Calculated properties

the (100) tetragonal MgNa<sub>2</sub>Se<sub>4</sub>Sn surface [#82] (6.9 Å thick film) was studied in PET-OMAD-S (machine-learned potential) (remark: doubtful: the cells may differ in a second way, such as a distortion that only some of them made, so their differences needn't come from the stated change), where its surface energy equals 0.29 J/m².
Within TPSS, the (110) orthorhombic Ge<sub>2</sub>Se<sub>2</sub>SnTe surface [#36] (11.4 Å thick film) (remark: doubtful: it includes the strain energy of another functional's geometry) is found to have a surface energy of 0.07 J/m².
the (010) orthorhombic Rh<sub>5</sub>Si<sub>3</sub> surface [#55] (10.1 Å thick film) was studied in OFR2 (remark: doubtful: it includes the strain energy of another functional's geometry), where its surface energy equals 2.11 J/m².
Within HSE06 hybrid DFT, the (11-20) surface of La2GaAl2Ge [P-6m2] (8.6 Å film) (remark: doubtful: it includes the strain energy of another functional's geometry) is found to have a surface energy of 1.27 J/m².
Within HSE06 hybrid DFT, the (100) tetragonal GaNi<sub>2</sub>Pt surface [#119] (7.5 Å thick film) (remark: doubtful: it includes the strain energy of another functional's geometry) is found to have a surface energy of 1.94 J/m².
the (100) monoclinic O<sub>3</sub>SeSr surface [#11] (4.2 Å thick film) was studied in r2SCAN meta-GGA, where its surface energy equals 0.70 J/m².
Within HSE06 hybrid DFT, the (100) tetragonal CaNiSi<sub>3</sub> surface [#107] (4.0 Å thick film) (remark: doubtful: it includes the strain energy of another functional's geometry) is found to have a surface energy of 1.13 J/m².
The (010) surface of Si2GeN4 [P21/m] (5.9 Å film) was studied in MACE-MPA-0 (machine-learned potential), where its surface energy equals 2.20 J/m².